First-principles data

Calculations on Na₂Pd₃Ni₃Ge₄ (P6/mmm) (uniaxial [0001] strain of -1%) with DFT (PBE) yield a density of states N(E) averaged over approximately EF ± 0.4 eV of 0.373 states/eV per atom, a strain energy of 0.708 meV/atom and a uniaxial stress (+ tensile, − compressive) of -1.179 GPa.